Computed values

According to PBEsol, α-cristobalite-type CO2 in No. 92 (at 9 GPa) has an enthalpy relative to the P6222 structure of -269.4 meV/atom.